{"formula": "NdZnAsO", "sg": "R-3m", "xc": "the study of doping limits (r2SCAN, against HSE06's band edges)", "n-type dopability limit below the conduction-band minimum (CBM) [eV]": 0.73, "lowest Fermi level attainable by p-type doping, referenced to the VBM [eV]": -0.94}